Computed values

## YCuSe2 (P21/c), neutral Cu vacancy, 32-atom cell, from the pure elements
DFT (LDA) results
remark: doubtful: it includes the strain energy of another functional's geometry
defect formation enthalpy ΔHf: 0.38 eV

## Mn4Co5Ni (P4/mmm), neutral Ni-on-Mn antisite (14-fold site), 40-atom cell, from the pure elements
BEEF-vdW results
remark: doubtful: it includes the strain energy of another functional's geometry
defect formation enthalpy ΔHf: 0.46 eV

## orthorhombic Hf3 Ni1 Pd1 Si3 (Amm2), neutral Si antisite on the Pd site, 48-atom cell, from the pure elements
TM results
remark: doubtful: it includes the strain energy of another functional's geometry
defect formation enthalpy ΔHf: 0.96 eV

## In1 Si1 Te3, neutral vacancy on the In sublattice in a sheet, 30-atom cell, from the pure elements
DFT-PBEsol results
remark: doubtful
defect formation enthalpy ΔHf: 2.87 eV

## monoclinic Au2 K2 Te4 Th1 (C2/m), neutral vacancy on the Th sublattice, 36-atom cell, from the pure elements
DFT-r2SCAN results
remark: doubtful: it includes the strain energy of another functional's geometry
defect formation enthalpy ΔHf: 6.61 eV

## BaSi6 (Cmcm), neutral B interstitial, 28-atom cell, Si-rich
r2SCAN+SOC results
defect formation enthalpy ΔHf: 1.67 eV

## monoclinic In1 Ir1 O4 (P2/c), neutral vacancy on the Ir sublattice, 24-atom cell, from the pure elements
AM05 results
remark: doubtful: it includes the strain energy of another functional's geometry
defect formation enthalpy ΔHf: 5.70 eV

## tetragonal Ag3 Al4 Ga1 La2 (P-4m2), neutral vacancy on the Al sublattice (site 3 of 3), 30-atom cell, from the pure elements
DFT-r2SCAN results
defect formation enthalpy ΔHf: 1.54 eV

## Au3Ag (Pmm2), neutral Au-on-Ag antisite, 32-atom cell, Ag-rich
WC results
remark: doubtful: it includes the strain energy of another functional's geometry
defect formation enthalpy ΔHf: 0.13 eV

## hexagonal In2 Pd1 Y6 (P-62m), neutral vacancy on the In sublattice, 27-atom cell, from the pure elements
PET-OMat-S (machine-learned potential) results
defect formation enthalpy ΔHf: 2.28 eV

## K2SrCd2O4 (C2/m), neutral Sr-on-Cd antisite, 27-atom cell, from the pure elements
MACE-MPA-0 (machine-learned potential) results
defect formation enthalpy ΔHf: -2.27 eV

## monoclinic As7 Ga1 In7 Sb1 (Cm), neutral In antisite on the As site (site 5 of 5), 32-atom cell, from the pure elements
DFT-HSE06 results
remark: doubtful: it includes the strain energy of another functional's geometry
defect formation enthalpy ΔHf: 2.53 eV

## VPd9Zn2 (P4/mmm), neutral V vacancy, 48-atom cell, from the pure elements
DFT-r2SCAN results
defect formation enthalpy ΔHf: 2.44 eV

## In6P2As3Sb (P2/m), neutral P vacancy, 24-atom cell, from the pure elements
DFT-PBEsol results
defect formation enthalpy ΔHf: 0.09 eV

## orthorhombic Al4 Ru1 Ta1 Ti2 (Pmm2), neutral Ti antisite on the Ta site, 32-atom cell, from the pure elements
r2SCAN+SOC results
remark: doubtful: it includes the strain energy of another functional's geometry
defect formation enthalpy ΔHf: -0.46 eV

## monoclinic Hf1 S2 Se2 Zr1 (P2_1/m), neutral Se antisite on the Hf site, 24-atom cell, from the pure elements
optB88-vdW results
remark: doubtful: it includes the strain energy of another functional's geometry
defect formation enthalpy ΔHf: 5.62 eV

## tetragonal Cu1 Ga2 Rh4 Y1 (P4/mmm), neutral Rh antisite on the Ga site (8-fold site), 32-atom cell, from the pure elements
DFT-r2SCAN results
defect formation enthalpy ΔHf: 3.59 eV

## tetragonal Ir8 Mn1 (I4/mmm), neutral vacancy on the Ir sublattice (next to 11 Ir and 1 Mn), 27-atom cell, Mn-rich
SevenNet-0 (machine-learned potential) results
defect formation enthalpy ΔHf: 1.39 eV

## tetragonal C1 Mg1 Sb1 Sc2 (P4/mmm), neutral Mg antisite on the Sc site, 30-atom cell, from the pure elements
MS-PBEl results
remark: doubtful: it includes the strain energy of another functional's geometry
defect formation enthalpy ΔHf: 0.83 eV

## orthorhombic Mo2 Re1 Te8 V1 (Imm2), neutral vacancy on the Te sublattice (site 2 of 4), 24-atom cell, from the pure elements
SCAN+rVV10 results
remark: doubtful: it includes the strain energy of another functional's geometry
defect formation enthalpy ΔHf: 1.85 eV

## Ta3Nb2TiC6 (P-1), neutral C vacancy (next to 3 Nb and 3 Ta), 24-atom cell, from the pure elements
OFR2 results
remark: doubtful: it includes the strain energy of another functional's geometry
defect formation enthalpy ΔHf: 0.65 eV

## triclinic C2 Ge4 Si5 Sn1 (P1), neutral Sn antisite on the Si site (site 5 of 5), 24-atom cell, from the pure elements
DFT-PBEsol results
remark: doubtful: the cells may differ in a second way, such as a distortion that only some of them made, so their differences needn't come from the stated change
defect formation enthalpy ΔHf: 0.50 eV

## rhombohedral Cu1 Pd1 (R-3m), neutral vacancy on the Pd sublattice, 32-atom cell, Pd-rich
PET-OMat-S (machine-learned potential) results
defect formation enthalpy ΔHf: 1.54 eV

## monoclinic Al3 In3 N5 P1 (Cm), neutral vacancy on the Al sublattice (site 2 of 3), 36-atom cell, from the pure elements
MACE-MPA-0 (machine-learned potential) results
defect formation enthalpy ΔHf: 4.55 eV

## cubic Co1 Pd1 Sc1 Zn1 (F-43m), neutral vacancy on the Sc sublattice, 32-atom cell, from the pure elements
DFT-r2SCAN results
defect formation enthalpy ΔHf: 3.19 eV

## monoclinic Lu1 O8 Sc1 Ta2 (P2), neutral vacancy on the O sublattice (next to 1 Lu, 1 Sc and 1 Ta), 24-atom cell, from the pure elements
LAK results
remark: doubtful: it includes the strain energy of another functional's geometry
defect formation enthalpy ΔHf: 7.20 eV

## monoclinic tungsten diarsenide (WAs2) (C2/m), neutral W interstitial, 36-atom cell, W-rich
DFT-HSE06 results
remark: doubtful: it includes the strain energy of another functional's geometry
defect formation enthalpy ΔHf: 4.11 eV

## Ca3Ni2Ga3 (P-1), neutral Ga-on-Ni antisite, 32-atom cell, from the pure elements
r2SCAN+rVV10 results
defect formation enthalpy ΔHf: 0.02 eV

## tetragonal C2 N2 Nb3 Ti1 (I4/mmm), neutral vacancy on the Nb sublattice (next to 4 C and 2 N), 32-atom cell, from the pure elements
OFR2 results
remark: doubtful: it includes the strain energy of another functional's geometry
defect formation enthalpy ΔHf: 3.34 eV

## tetragonal Ni4 P2 Zr1 (P4_2/mnm), neutral Ni antisite on the P site, 28-atom cell, from the pure elements
PET-OMat-S (machine-learned potential) results
defect formation enthalpy ΔHf: 2.61 eV

## rhombohedral Li1 S2 Sb1 (R-3), neutral vacancy on the S sublattice (6-fold site), 48-atom cell, from the pure elements
r2SCAN+D4 results
defect formation enthalpy ΔHf: 1.82 eV

## La3FeAl2O9 (P-3m1), neutral La vacancy (site 1 of 2), 45-atom cell, from the pure elements
DFT-PBEsol results
defect formation enthalpy ΔHf: 6.69 eV